First-principles data

- ordered ZrSnS3.5Se0.5 in Pm, No. 6: HSE12 effective mass of electrons 0.41 m_0
- TaVO5 in Pnma, Hf substituting for V, 1 in 4: DFT-r2SCAN total spin moment per cell 1 μB, largest atomic spin magnetic moment 0.231 μB
- Sr8AuAs5 in I-4, neutral Au-on-As antisite (site 1 of 2), 28-atom cell: DFT-r2SCAN (remark: doubtful) total spin moment per cell 2 μB
- La2Au3GaAl4 in P-4m2, No. 115, Sn(Al) (site 2 of 3), 12.5% Sn: DFT-PBEsol lattice parameter along the a axis 4.412 angstrom, c-axis length 10.59 angstrom, mean dopant–neighbour distance over the 4 closest atoms 2.712 angstrom, ΔV/V (per-atom volumes) 2.004 %